{"formula": "half-Heusler HfPtGe", "xc": "HSE06", "calculated direct gap Eg^dir [eV]": 1.98}
{"formula": "Te2Se", "sg": "C2", "xc": "rev-vdW-DF2", "formation energy per atom [eV/atom]": 0.0}
{"formula": "Ge₂ICl₃", "sg": "Cm", "xc": "HSE06", "calculated direct gap Eg^dir [eV]": 1.68}
{"formula": "K2YScO4", "sg": "P2/m", "xc": "r2SCAN", "cell volume per atom [Å³ per atom]": 15}
{"formula": "zinc orthosilicate", "sg": "I4̄2m", "xc": "r2SCAN", "remark": "without LO-TO splitting", "highest phonon wavenumber at q = 0 (without LO–TO splitting) [cm-1]": 911}
{"formula": "Y4ScGaGe2", "sg": "Cmcm", "xc": "r2SCAN", "Fermi velocity vF [10⁵ m/s]": 1.40}
{"formula": "Sr₂FeRuO₄", "sg": "I4/mmm", "xc": "r2SCAN", "electron DOS mass [m_e]": 0.966, "minimum directional electron effective mass [m_e]": 0.22, "effective electron mass mn* in the direction of largest mass [m_e]": 1.149, "energy of the next band above the CBM at the same k-point, relative to the CBM [eV]": 0.29, "m*_DOS,h [m_e]": 4.728, "smallest principal effective mass of holes [m_e]": 0.19}
{"formula": "GeNb₃Te₃", "sg": "P6₃/m", "xc": "r2SCAN+rVV10", "magnetic moment per atom [μB/atom]": 0.0}